| formula | space group | case | functional | result |
|---|---|---|---|---|
| Zr2BN | Cmcm, orthorhombic | - | DFT-r2SCAN | volume per atom 12.9 A^3/atom |
| cesium hexafluorohafnate (Cs2HfF6) | P-3m1, trigonal | (01-12)-oriented surface | DFT-r2SCAN | γ_surf 0.18 J/m^2 |
| Tc7N (technetium nitride) | R-3, rhombohedral | - | DFT-r2SCAN | volume per atom 13.2 A^3/atom |
| CsZnInAs2 (cesium zinc indium arsenide) | Pnma, orthorhombic | carriers: electrons | HSE06 with spin-orbit coupling where it matters, at 300 K | HSE06 electron DOS mass 0.07 m₀ |
| CoBO3 | R-3c, rhombohedral | temperature: 300 | r2SCAN+U+rVV10 | κph ∥ c (300 K, BTE, r2SCAN with Hubbard U) 71.51 W m-1 K-1 |
| Hg3TaF6 (mercury tantalum fluoride) | C2/m, monoclinic | - | r2SCAN+rVV10 | volume per atom 16.4 A^3/atom |
| AgCu2Sc3S6 (silver copper scandium sulfide) | P31m, trigonal | - | DFT-r2SCAN | calculated min. direct gap 1.82 eV |
| BaAgP3 (barium silver phosphide) | R-3m, rhombohedral | - | DFT (LDA) | calculated band gap 0.00 eV |
| Na9RhSi6O18 | Pc | - | r2SCAN+rVV10 | magnetic moment 0.00 μB/atom |
| Rb2ZnGeTe4 | C2/c | - | DFT-HSE06 | calculated min. direct gap 1.23 eV; calculated Eg (with SOC) 1.08 eV |
| Li3PbBi3ZnCl16 | P2, monoclinic | - | r2SCAN+rVV10 | volume per atom 25.4 A^3/atom |
| ScInSe2 (scandium indium selenide) | R-3m, rhombohedral | - | DFT-HSE06 | calculated band gap 0.54 eV |
| In(TeO3)F | P21/c | - | DFT-r2SCAN | ρ 5.77 g/cm^3; formation energy ΔEcp relative to the most competing phases -17 meV/atom; atomization energy per atom 4.06 eV atom⁻¹ |
| Au2NbIrTe4 (gold niobium iridium telluride) | P2/m, monoclinic | without spin polarization | r2SCAN+rVV10 | formation energy per atom -0.02 eV atom⁻¹ |
| TlIn2Bi intermetallic | P4/mmm, tetragonal | - | DFT-r2SCAN | magnetic moment 0.00 μB/atom |
| Zr2CoNiGeSb | I2_12_12_1, orthorhombic | - | DFT-r2SCAN | shear modulus 86 GPa; elastic modulus 215 GPa |
| Ge3SiO8 | Pmmm, orthorhombic | - | DFT-r2SCAN | formation energy per atom -2.06 eV atom⁻¹ |
| MgAgAl | Cmcm | (110) surface | DFT-r2SCAN | WF 4.02 eV |
| Pt2Hf3O10 (platinum hafnium oxide) | C2/m, monoclinic | - | r2SCAN0 | calculated min. direct gap 4.25 eV; ρ 9.96 g/cm^3; formation energy ΔEcp relative to the most competing phases 61 meV/atom |
| YSi3O | P-3m1, trigonal | - | DFT-r2SCAN | K0 105 GPa |
| TiPtPb intermetallic | F-43m, cubic | - | DFT-HSE06 | calculated band gap 1.10 eV |
| CuBeAlO3 | R3m | - | DFT-r2SCAN | ρ 4.63 g/cm^3; formation energy ΔEcp relative to the most competing phases 6 meV/atom; atomization energy per atom 5.81 eV atom⁻¹ |
| CaMgZn2O4 (calcium magnesium zinc oxide) | Cmc2_1, orthorhombic | - | DFT-r2SCAN | K0 119 GPa |
| LaSeS | P2_1/c, monoclinic | (102)-oriented surface | DFT-r2SCAN | γ_surf 0.59 J/m^2 |